At the r2SCAN+rVV10 level, ZrAc2Rb2S6 in C2/m shows a ΔE_hull of 75 meV atom⁻¹, an E_coh per atom of 5.11 eV atom⁻¹, a mass density of 4.27 g/cm^3 and an energy of formation including the spin-orbit interaction of -2.042 eV atom⁻¹.
At the r2SCAN+rVV10 level, C8H16Cu4I4S4 in P4/n shows a ΔE_hull of 51 meV atom⁻¹, an E_coh per atom of 3.87 eV atom⁻¹, a mass density of 3.33 g/cm^3 and an energy of formation including the spin-orbit interaction of -0.153 eV atom⁻¹.
According to r2SCAN+rVV10, PaPdBr6 in C2/m has a ΔE_hull of 27 meV atom⁻¹, an E_coh per atom of 3.74 eV atom⁻¹, a mass density of 5.47 g/cm^3 and an energy of formation including the spin-orbit interaction of -1.226 eV atom⁻¹.
At the r2SCAN+U level, NbPuBa2O6 in C2/m shows a ΔE_hull of 0.0 meV atom⁻¹ and a mass density of 7.46 g/cm^3.